First-principles data

[r2SCAN+rVV10] Tl3PbZrTe4I [P41]: density = 7.39 g/cm³, energy above competing phases = 38 meV/atom, cohesive energy = 3.40 eV/atom
[r²SCAN] AcVO4 [P21/c]: density = 6.43 g/cm³, energy above competing phases = 29 meV/atom, cohesive energy = 6.53 eV/atom
[r²SCAN] LaZn10Al2 [Fmmm, no. 69]: density = 6.72 g/cm³, energy above competing phases = 46 meV/atom, cohesive energy = 2.19 eV/atom, states at Fermi level = 0.26 per eV per atom
[r²SCAN] BiNbMo4O16 [Pma2, no. 28]: density = 5.22 g/cm³, cohesive energy = 5.56 eV/atom
[r²SCAN] Bi2SnS4 [Pnma, no. 62]: density = 6.04 g/cm³, energy above competing phases = 21 meV/atom, cohesive energy = 3.21 eV/atom
[r²SCAN] Sc2Hf2InGaN2 [P3m1, no. 156]: density = 8.44 g/cm³, energy above competing phases = 60 meV/atom, cohesive energy = 5.74 eV/atom, states at Fermi level = 0.22 per eV per atom
[r²SCAN] TaW2Si6 [C222]: density = 9.69 g/cm³, energy above competing phases = 55 meV/atom, cohesive energy = 6.06 eV/atom, states at Fermi level = 0.21 per eV per atom
[r²SCAN] K4PbGe3 [P-4b2, no. 117]: density = 3.59 g/cm³, energy above competing phases = 20 meV/atom, cohesive energy = 2.52 eV/atom
[PBEsol] ZnGa3 [Pm-3m]: density = 6.79 g/cm³, energy above competing phases = 43 meV/atom, states at Fermi level = 0.32 per eV per atom
[r²SCAN] Zn2Pt2SnO8 [Pnnm, no. 58]: density = 7.99 g/cm³, energy above competing phases = 86 meV/atom, cohesive energy = 4.25 eV/atom
[r²SCAN] Ho2BeAl2B7 [Amm2, no. 38]: density = 6.23 g/cm³, energy above competing phases = 39 meV/atom, states at Fermi level = 0.14 per eV per atom
[r2SCAN+rVV10] LiCa7Y2BiS4F16 [Cmmm]: density = 3.99 g/cm³, energy above competing phases = 29 meV/atom, cohesive energy = 5.41 eV/atom
[r2SCAN+rVV10] Ba2Y9P8 [P-3m1, no. 164]: density = 4.32 g/cm³, energy above competing phases = 29 meV/atom, cohesive energy = 5.36 eV/atom, states at Fermi level = 0.30 per eV per atom
[r²SCAN] Mg4Hg2CdGa [I4/mcm, no. 140]: density = 6.80 g/cm³, cohesive energy = 1.61 eV/atom, states at Fermi level = 0.352 per eV per atom
[r²SCAN] ScInTeSe [R3m]: density = 5.39 g/cm³, energy above competing phases = 77 meV/atom, cohesive energy = 3.97 eV/atom
[r2SCAN+rVV10] La4O4TeSe [Cmmm, no. 65]: density = 6.44 g/cm³, energy above competing phases = 8 meV/atom, cohesive energy = 6.73 eV/atom
[r²SCAN] LuBiTeO6 [P212121, no. 19]: density = 8.36 g/cm³, cohesive energy = 4.86 eV/atom
[r2SCAN+rVV10] In4SbTe3 [Pm-3m, no. 221]: density = 6.90 g/cm³, energy above competing phases = 46 meV/atom, cohesive energy = 2.94 eV/atom, states at Fermi level = 0.31 per eV per atom
[r²SCAN] U2Re2C3 [C2/m, no. 12], NSP calculation: density = 16.05 g/cm³, cohesive energy = 7.21 eV/atom, states at Fermi level = 0.731 per eV per atom
[r2SCAN+rVV10] trifluorosulfonium tetrafluoroborate [P212121, no. 19]: density = 2.24 g/cm³, energy above competing phases = 23 meV/atom, cohesive energy = 4.06 eV/atom
[HSE06] Al2Ge3As4 [P-3m1, no. 164]: density = 4.52 g/cm³, energy above competing phases = 235 meV/atom
[r²SCAN] Ge3SiO8 [P32, no. 145]: density = 3.88 g/cm³, energy above competing phases = 49 meV/atom, cohesive energy = 5.32 eV/atom
[r2SCAN+rVV10] Se11S [C2, no. 5]: density = 4.67 g/cm³, energy above competing phases = 6 meV/atom, cohesive energy = 2.73 eV/atom
[r2SCAN+rVV10] Sb4Te3 [P-3m1]: density = 6.08 g/cm³, energy above competing phases = 23 meV/atom, cohesive energy = 2.72 eV/atom, states at Fermi level = 0.01 per eV per atom
[r²SCAN] Y3Th6N8 [P-31m, no. 162]: density = 9.97 g/cm³, energy above competing phases = 81 meV/atom, cohesive energy = 6.71 eV/atom, states at Fermi level = 0.40 per eV per atom
[r²SCAN] Ba4PbBi2SnO12 [P4/m, no. 83]: density = 7.83 g/cm³, energy above competing phases = 7 meV/atom, cohesive energy = 4.73 eV/atom
[LDA] TiNiSb [F-43m]: density = 7.71 g/cm³, energy above competing phases = 50 meV/atom, states at Fermi level = 1.07 per eV per atom
[r2SCAN+U] Cu3PdO3 [C2/c]: density = 6.54 g/cm³, energy above competing phases = 41 meV/atom
[r²SCAN] GeSiAs2 [Cm, no. 8]: density = 3.81 g/cm³, energy above competing phases = 47 meV/atom, cohesive energy = 3.61 eV/atom
[PBEsol] NaCaLa(O2)F4 [Cm, no. 8]: density = 3.87 g/cm³, energy above competing phases = 161 meV/atom
[r²SCAN] V6NiSi [Pm-3, no. 200]: density = 6.40 g/cm³, energy above competing phases = 26 meV/atom, states at Fermi level = 1.12 per eV per atom
[r2SCAN+D4] alpha-SnS [Pnma]: density = 4.77 g/cm³, energy above competing phases = 34 meV/atom; vs expt.: density = 5.2 g/cm³ (orthorhombic)